Simulation summary

[rev-vdW-DF2] O–Si bond cleavage in adsorbed SiO, leaving O* and Si*, on tetragonal MoSi2(112) with Si termination (remark: this method missed its lab check): apparent activation barrier, referenced to the gas-phase reactant = -1.61 eV
[rev-vdW-DF2] clean (001) surface of monoclinic HfO2, ordered monolayer of the alcohol C18H38O (R-OH → RO* + H*, R = octadecyl, H* on a surface anion), 3.79 molecules per square nanometre, with 1 in the computational cell: no. of gauche bonds in tails = 0 per cell, ⟨N_bonds⟩ (molecule–surface) = 2 per molecule, mean O_ads–Hf_surf bond length = 2.16 angstrom
[RPBE + transition-state theory with r2SCAN vibrations] Ti5Si3 (P6_3/mcm), titanium vacancy (remark: the same calculation in r2SCAN missed its lab check on diffusion in compounds): log10(D_defect,c / cm² s⁻¹) at 300 °C = -14.7
[HSE06] near-interfacial H_i defect in an a-SiO2/a-InGaZnO4 stack, 0.3 Å from interface 2 in a-SiO2, bonded to 1 O for q = +1 and to 1 In + 1 Zn for q = -1 (remark: one site in one model; its depth differs with its charge): spin-only total magnetic moment of the supercell, charge state +1 = 0.00 Bohr magnetons, shortest bond length of the H atom, to O, charge state +1 = 0.986 angstrom, IAO charge of the H atom, charge state +1 = 0.39 e
[ωB97M-V//ωB97X-D3(BJ)] gas-phase dissociative electron attachment e⁻ + ZrCl4(SMe2) → ZrCl4⁻ + Me2S (remark: not checked against measurements): thermodynamic energy threshold E_thr at 0 K = -0.92 eV
[r2SCAN + a Boltzmann size-effect model] rock salt SnP (Fm-3m), J ⟂ [110] within the (001) surface plane, single crystal, Fuchs-Sondheimer-type diffuse surfaces with p = 0 (remark: not checked against measurements; its bulk resistivity comes from a calculation that missed its lab check): electrical resistivity at T = 295 K for a square cross-section interconnect line with 5 nm width = 28.6 μΩ-cm, electrical resistivity at T = 295 K for a square cross-section interconnect line with 10 nm width = 18.6 μΩ-cm, electrical resistivity at T = 295 K for a square cross-section interconnect line with 20 nm width = 13.6 μΩ-cm
[r2SCAN] amorphous In-Ga-Zn oxide (In:Ga:Zn = 1:1:4), O vacancy (charge +1; the missing O was bonded to 1 In, 1 Ga and 2 Zn; nearest metals Ga at 1.8 Å, Zn at 2.2 Å, In at 2.5 Å, Zn at 2.6 Å and Zn at 3.2 Å) (remark: not checked against measurements; a learned potential made the glass; this form is never the stable one in HSE06): rms EPR linewidth ΔB_rms (whole pattern, In, Ga and H hyperfine structure) = 66.5 mT, second-moment width √M2 of the full In, Ga and H ESR hyperfine envelope omitting the nucleus with the largest share of M2 = 8.3 mT, unpaired-spin participation ratio relative to the cell size (about 160 atoms) = 0.054
[r2SCAN+rVV10 on rescaled r2SCAN geometries] TiN (Fm-3m), S trapped at a vacancy of Ti, S coordinated by 2 N (remark: not checked against measurements; the small cell strains the interstitial, raising its energy): binding energy of interstitial sulfur to the vacancy excluding ZPE (positive for attraction) = 2.28 eV, S–vacancy binding energy (relative to interstitial S, positive for attraction, with r2SCAN ZPE correction) = 2.29 eV
[LAK on r2SCAN geometries] non-crystalline InGaZnO4 formed by cooling at 270 kelvin per picosecond, O atom (bonded to 1 Ga and 3 Zn at 1.87 to 2.15 Å), pristine structure from quench run 4 (remark: such values missed their lab check; a learned potential made the glass): NQCC C_Q for ¹⁷O = -2.67 MHz
[G0W0 from r2SCAN + r2SCAN relaxation energies] alpha-Si3N4 (P31c), Y on Si's site, on the 6c site with 4 N neighbours at a mean 1.74 Å (remark: a charge may not be stable; an unsure finite-size correction; the carriers may be the host's own; less sure for a partly filled d or f shell; the host's gap may be too narrow; not converged with the cell's size; not checked against measurements): (2+/3+) triple donor level above the valence band = 0.24 eV
[HSE06 on r2SCAN+rVV10 geometries] periodic anatase TiO2/GeO2 (001) heterostructure, alternating 1 and 1 cation planes, zero stress (remark: not checked against measurements): energy relative to 0.5 anatase TiO2 + 0.5 rutile GeO2 = 154.4 meV per formula unit
[HSE06] diamond cubic Si, substitutional aluminum atom neighboring a substitutional boron atom, lowest-energy structure taken separately for each charge: lowest eigenvalue of the elastic dipole tensor in charge state 0 (positive for lattice expansion) = -13.6 eV, middle principal value of the elastic dipole tensor Pij at q = 0 (positive = expands the crystal) = -2.8 eV, largest principal value of the elastic dipole tensor in charge state 0 (positive for lattice expansion) = -2.8 eV